Crystal & Space group & System & Method & Remark & Result \\
\hline
CuAl2-type diiron boride & - & - & DFT-r2SCAN & - & lowest principal unscreened plasma frequency 4.36 eV; lowest bulk plasmon energy 23.42 eV; spectral width of the indefinite-permittivity range 0.00 eV \\
tetragonal Ca2 S1 Sb2 Sr2 & I4/mmm, tetragonal & - & r²SCAN+rVV10 and r²SCAN & - & polaron effective mass m$_p$* (holes) 0.84 mₑ \\
triclinic Au2 Pd3 V2 & P$\bar{1}$, triclinic & - & DFT-r2SCAN & - & magnitude of e²qQ/h at the Au site 59.6 MHz; highest NQR transition frequency for Au 32.8 MHz \\
tetragonal Co3 Sc1 Zr2 & P4/mmm, tetragonal & - & r²SCAN+SOC & - & magnetic anisotropy energy density 0.093 MJ/m³; magnetic anisotropy ΔE 0.019 meV per magnetic atom; magnetocrystalline anisotropy field μ₀H_A 0.89 T \\
orthorhombic Na2 Pt1 Se2 & Cmc2$_1$, orthorhombic & Mg at the Na position, 4a position with (x, y, z) = (0, 0.06, 0) & DFT-HSE06 & - & (+/−) transition level above the valence band 1.66 eV; (+/−) transition level below the conduction band 0.17 eV \\
orthorhombic Ir1 Se2 Y3 & Fddd, orthorhombic & 193Ir nuclear gamma resonance (NGR) spectrum & DFT-r2SCAN & - & Ir quadrupole splitting -0.77 mm/s; electric field gradient V$_{zz}$ at Ir -5.01 ×10²¹ V/m²; iridium electric field gradient (EFG) asymmetry parameter 0.15 \\
β-vanadium pentoxide & - & Nb at the vanadium position, Wyckoff position 2e at (0.2, 0.25, 0.4), chemical potentials fixed by the host's decomposition products & r²SCAN+rVV10 with HSE06 band edges & - & formation energy for E$_F$ in the middle of the band gap 0.60 eV \\
CsAlSiO4 & Pna21 & at 300 K & DFT-r2SCAN & - & κ$_L$ 2.3 W/m·K; k$_L$ (no isotope scattering) 2.3 W/m·K; lattice thermal conductivity at a grain size of 100 nm 2.1 W/m·K; lattice thermal diffusivity 1.3 mm²/s; heat-capacity-weighted anharmonic phonon linewidth as a percentage of frequency 3.6 \\
orthorhombic Fe4 Ga3 V1 & Fmmm, orthorhombic & - & r²SCAN+SOC & - & orbital moment μ$_L$ of Fe for b-axis magnetisation 0.058 μB \\
monoclinic Ca1 Cl8 Na2 Os1 & P2/m, monoclinic & 189Os nuclear gamma resonance (NGR) spectrum & r²SCAN+rVV10 & - & osmium nuclear quadrupole coupling e²Qq 22.55 mm/s; electric field gradient V$_{zz}$ at Os 31.7 ×10²¹ V/m²; osmium electric field gradient (EFG) asymmetry parameter 0.07 \\
4H-SiC channel with an a-Ti$_{0.8}$Si$_{0.2}$O$_2$ dielectric & - & - & r²SCAN with hybrid band edges & a learned potential made the glass; this method failed a lab check: barrier for electrons & electron barrier height 0.201 eV \\
CsNaHgSe2 & Cmme & - & r²SCAN+rVV10 & - & electric field gradient V$_{zz}$ at Hg -70.0 ×10²¹ V/m²; mercury electric field gradient (EFG) asymmetry parameter 0.10; magnitude of e²qQ/h at the Hg site 655 MHz; highest NQR transition frequency for Hg 328 MHz \\
beta-LiAsSe$_2$ & - & - & DFT-r2SCAN & - & Li a-axis RMS displacement at 298 K 0.185 Å; rms vibrational amplitude of Li in the b direction at 298 K 0.192 Å; Li c-axis RMS displacement at 298 K 0.198 Å; As a-axis RMS displacement at 298 K 0.123 Å; rms vibrational amplitude of As in the b direction at 298 K 0.115 Å; As c-axis RMS displacement at 298 K 0.115 Å \\
triclinic O1 Se3 Te1 & P1, triclinic & - & HSE06+SOC & - & zero-doping Seebeck coefficient at 900 K in the third most conductive principal direction -64 μV/K \\
monoclinic Ba2 S2 Sn1 Te2 & P2$_1$/m, monoclinic & hole carriers & r²SCAN+SOC & The undoped crystal's own electrons and holes change the coefficient by 10 μV/K or more up to 10¹⁸ per cm³ at 900 K, and the second set's often at heavier doping and lower temperature too. Those values hang on the gap, and on giving electrons and holes the same relaxation time. r2SCAN usually makes a gap too narrow. HSE06 gives these bands a gap of 1.30 eV & Seebeck coefficient at room temperature and a carrier concentration of 1e+21 cm⁻³ 21 μV/K \\
Cs2Hg2NiBr8 & C2/m & - & r²SCAN+U+rVV10 & - & mean Cs Bader volume 35.7 Å3; mean Hg Bader volume 25.4 Å3; mean Ni Bader volume 12.7 Å3; mean Br Bader volume 36.9 Å3 \\
trigonal Ag1 Li6 N6 U2 & P$\bar{3}$1c, trigonal & - & DFT-r2SCAN & - & Ag 4d electron count per atom (filled states) 9.8; VBM-referenced center of mass of the occupied Ag 4d partial DOS -4.16 eV; U 6d electron count per atom (filled states) 2.0; VBM-referenced center of mass of the occupied U 6d partial DOS -3.94 eV; U 5f electron count per atom (filled states) 2.6; VBM-referenced center of mass of the occupied U 5f partial DOS -2.01 eV \\
YCo3O6 & C2/m & holes & HSE06+SOC & - & (PF/τ)_max (300 K) 26 ×10¹⁰ W/(m K² s); (PF/τ)_max (600 K) 40 ×10¹⁰ W/(m K² s); (PF/τ)_max (900 K) 42 ×10¹⁰ W/(m K² s) \\
monoclinic Mg1 Na2 Pa1 Te4 & P2/m, monoclinic & - & r²SCAN+rVV10 & - & computed bandgap energy 0.7 eV \\
tetragonal CZTS & I$\bar{4}$, tetragonal & single point on the r2SCAN geometry & G₀W₀@r²SCAN & - & computed minimum direct band gap 1.18 eV \\
orthorhombic Au1 Ca5 & Pnma, orthorhombic & - & DFT-r2SCAN & - & electric field gradient V$_{zz}$ at Au -15.3 ×10²¹ V/m²; gold electric field gradient (EFG) asymmetry parameter 0.56; magnitude of e²qQ/h at the Au site 203 MHz; highest NQR transition frequency for Au 107 MHz \\
tetragonal Au1 Ru1 Zr2 & P4/mmm, tetragonal & - & DFT-r2SCAN & - & magnitude of e²qQ/h at the Zr site 0.522 MHz; highest NQR transition frequency for Zr 0.157 MHz; electric field gradient V$_{zz}$ at Ru 1.12 ×10²¹ V/m² \\
I41md NbP(001) on R-3m MgCN2(01-12) & - & - & r²SCAN+rVV10 & - & shortest film–substrate distance 3.04 Å; interface dipole potential step ΔV 0.34 eV \\
tetragonal Au4 Sn4 Zr3 & I$\bar{4}$2m, tetragonal & 197Au nuclear gamma resonance (NGR) spectrum & DFT-r2SCAN & - & Au quadrupole splitting 0.61 mm/s; electric field gradient V$_{zz}$ at Au 5.59 ×10²¹ V/m²; gold electric field gradient (EFG) asymmetry parameter 0.44 \\
red zinc diphosphide & - & conduction electrons & HSE06+SOC & - & Seebeck coefficient at 600 K and a carrier concentration of 1e+18 cm⁻³ -610 μV/K; Seebeck coefficient at 600 K and a carrier concentration of 1e+19 cm⁻³ -412 μV/K; Seebeck coefficient at 600 K and a carrier concentration of 1e+20 cm⁻³ -218 μV/K; Seebeck coefficient at 600 K and a carrier concentration of 1e+21 cm⁻³ -76 μV/K \\
orthorhombic Ga2 Hf3 Ir2 Ni1 Zn1 & Amm2, orthorhombic & - & DFT-r2SCAN & - & magnitude of e²qQ/h at the Ir site 699 MHz; highest NQR transition frequency for Ir 350 MHz \\
Cu2(OH)3Cl & P21/m & at 300 K & r²SCAN+rVV10 & - & percent of heat-carrying phonon scattering due to four-phonon processes 9; percentage of lattice thermal conductivity from wave-like tunnelling 5 \\
Na4MnNp3N8 & P-1 & - & r²SCAN shifted to the HSE06 gap & - & optical absorption coefficient for vertical transitions at a wavelength of 589 nm 15 per μm \\
orthorhombic Ir1 Si1 U1 & Pnma, orthorhombic & 193Ir nuclear gamma resonance (NGR) spectrum & DFT-r2SCAN & - & Ir quadrupole splitting 3.51 mm/s; electric field gradient V$_{zz}$ at Ir 22.4 ×10²¹ V/m²; iridium electric field gradient (EFG) asymmetry parameter 0.32 \\
SrAg2GeSe2S2 & C2 & - & DFT-r2SCAN & - & S a-axis RMS displacement at 298 K 0.121 Å; rms vibrational amplitude of S in the b direction at 298 K 0.130 Å; S c-axis RMS displacement at 298 K 0.117 Å \\
monoclinic In1 Mn1 Se3 Y1 & P2$_1$/m, monoclinic & - & r²SCAN+SOC & - & Mn orbital moment for magnetization along [1 0 −0.14] 0.020 μB; orbital moment μ$_L$ of Mn for b-axis magnetisation 0.019 μB \\
IrMoSe4 & P1 & - & r²SCAN+rVV10 & - & bulk modulus of elasticity 35.8 GPa \\